Simulation summary

Formula	Space group	Functional	Remark	ΔE$_{f}$ [eV per atom]	observed
cuprous hexafluorophosphate (CuPF$_{6}$)	Fm-3m	GGA-PBEsol	-	-2.15	-
Sn2Se3S	Fmm2	RPA@r2SCAN	doubtful: it includes the strain energy of another functional's geometry	-0.26	-
Cs2SiH6	Fm-3m	MACE-MPA-0 (machine-learned potential)	-	-0.26	-
ordered Mg$_{0.5}$Cd$_{0.5}$SiP$_{2}$	I-4	r2SCAN+D3(BJ)-ATM	-	-0.41	-
Ta$_{4}$ZnAlN$_{2}$	P-6m2	HSE	-	-0.65	-
Ga$_{3}$BN$_{2}$P$_{2}$	P3m1	GGA-PBEsol	-	-0.29	-
V$_{2}$Ru	I4/mmm	rMS-RPBEl	-	-0.37	-
CdPbSSe	R3m	GGA-PBEsol	-	-0.43	-
CrTiWN3	P3m1	GGA-PBEsol	-	-0.95	-
ordered IrBiSe$_{0.5}$S$_{0.5}$	P2$_{1}$	GGA-PBEsol	-	-0.28	-
ordered Sn$_{0.25}$Ge$_{0.75}$S$_{0.25}$Se$_{0.75}$	R3m	LDA	doubtful: it includes the strain energy of another functional's geometry	-0.31	-
Ti$_{2}$V$_{2}$NiZn	I-4m2	r²SCAN	-	-0.08	-
Na$_{2}$ScBiS$_{4}$	P2/m	GGA-PBEsol	-	-1.28	-
ordered PbSe$_{0.75}$Te$_{0.25}$	R-3m	GGA-PBEsol	-	-0.49	-
Na$_{2}$PbSnCl$_{6}$	R3	PBEsol+D3	-	-1.59	-
Ni$_{3}$Co$_{4}$Ge$_{2}$	P-3m1	PET-OMat-S (machine-learned potential)	-	-0.08	-
SrCu$_{2}$S$_{2}$	P-3m1	HSE	-	-1.11	-
TiIn$_{4}$N$_{5}$	I-4m2	r2SCAN+rVV10	-	-0.39	-
NbMoGe$_{4}$	C2/m	GGA-PBEsol	-	-0.31	-
Ta$_{2}$Nb$_{2}$VN$_{5}$	P-6m2	HSE	doubtful: it includes the strain energy of another functional's geometry	-1.25	-
AlSb	Pa-3	LDA	doubtful: it includes the strain energy of another functional's geometry	-0.07	AlSb (F-43m): formation enthalpy = -50.2 kJ/mol, or -0.26 eV/atom
Sc$_{2}$YAlN$_{4}$	P3m1	SevenNet-l3i5 (machine-learned potential)	-	-1.49	-
AuGeAs	P3m1	RPA@r2SCAN	doubtful: it includes the strain energy of another functional's geometry	0.20	-
Ba$_{3}$As$_{2}$Bi	P-62m	PET-OMAD-S+D3(BJ) (machine-learned potential)	-	-0.96	-
KLiMgS2	I-4m2	TM	-	-1.43	-
lithium aluminum ditelluride (LiAlTe$_{2}$)	I4/mcm	PET-MAD-S 1.6 (machine-learned potential)	-	-0.73	-
dicalcium nitride hydride (Ca$_{2}$NH)	P-3m1	GGA-PBEsol	-	-0.81	-
TaPt2Cu	Pmmm	MACE-MPA-0 (machine-learned potential)	-	-0.52	-
ordered Mg$_{0.25}$Zn$_{0.75}$S$_{0.25}$Te$_{0.25}$Se$_{0.5}$	Pmm2	GGA-PBEsol	-	-0.72	-
RuSn4P4	P1	rev-vdW-DF2	doubtful: it includes the strain energy of another functional's geometry	-0.15	-
Cs2KLa3Te3Se3	P1	PET-MAD-S 1.6 (machine-learned potential)	-	-1.95	-
TiIrGe	F-43m	PBEsol+SOC	-	-0.64	-